Calculated properties

Crystal  Space group  Functional  ΔH_mix relative to In2GaAl3P6 (P31m) and Sc2GaAl3P6 (P31m) [meV atom⁻¹]
ScInGaAl3P6  P3  r²SCANh  2.093